{"formula": "CsUWO6", "sg": "Imma, No. 74", "xc": "r2SCAN+U", "electron band mass [m_e]": 1.00}
{"formula": "Mg4Pt2GeSi", "sg": "P-6m2, No. 187", "xc": "r2SCAN", "unscreened Drude plasma energy [eV]": 4.30, "minimum unscreened plasma energy over polarizations [eV]": 2.13, "lowest plasmon energy ħω_pl [eV]": 15.90, "α_s (opaque sample) [%]": 51, "fraction of daylight transmitted by a 10-nm-thick film [%]": 25, "hyperbolic window width [eV]": 0.15}
{"formula": "Ti6SiAs2", "sg": "P-62m, No. 189", "xc": "r2SCAN", "resistivity × MFP, worst axis [×10⁻¹⁶ Ω m²]": 46.9}
{"formula": "Ba2HfRuO6", "sg": "Fm-3m, No. 225", "xc": "r2SCAN", "magnetic polarization J [T]": 0.17, "spin polarization at the Fermi level [%]": -100}
{"formula": "Li6NiH8", "sg": "Fm-3m, No. 225", "xc": "r2SCAN", "E_hull [meV atom⁻¹]": 22, "energy of cohesion [eV atom⁻¹]": 2.57, "crystal density [g/cm3]": 1.48}
{"formula": "Cs2BeBr4", "sg": "P21/m, No. 11", "xc": "r2SCAN+rVV10 shifted to the HSE06 gap", "n (λ = 589 nm, E at 22° to a)": 1.74, "real part of the refractive index for E ∥ b at 589 nm": 1.74, "589 nm refractive index for polarization 14° off the c-axis": 1.75}
{"formula": "Sr2BiRuO6", "sg": "P21/c, No. 14", "xc": "r2SCAN", "electron DOS effective mass [m_e]": 0.80, "effective density of states in the conduction band at room temperature [per cm³]": 1.8e+19, "energy of the next same-spin conduction band above the lowest conduction band [eV]": 0.18, "valence-band hole effective mass [m_e]": 0.59, "valence band DOS mass [m_e]": 0.71, "effective valence band density of states (300 K) [per cm³]": 1.5e+19}
{"formula": "Pt6Cu2B", "sg": "Fm-3m, No. 225", "xc": "r2SCAN", "formation energy [eV atom⁻¹]": -0.16}